r²SCAN run on (01-12) AlLaH6 surface (space group R-3m), top layer H, then 2 H finished: occupied surface-state energy referenced to the valence band top = 0.52 eV, scalar surface stress ½ Tr f (positive if tensile) = 1.4 N/m
r2SCAN with HSE06 band edges run on Sc2CaO4 (space group Fd-3m), scandium self-interstitial (Sc_i) (remark: further charges may be stable) finished: number of unpaired electrons in the +3 charge state = 0.00, number of unpaired electrons in the +2 charge state = 1
r²SCAN run on (111) Rh5Sr2B4 surface (space group Fmmm), top layer a half-occupied layer of Rh, then Sr finished: outward displacement of the outermost Rh atoms relative to the slab centre = -0.12 Å
r2SCAN+rVV10 run on Ca5Sn2As6 (space group Pbam), (100) surface, ending in half a plane of Ca over As finished: outward displacement of the outermost Ca atoms relative to the slab centre = -0.42 Å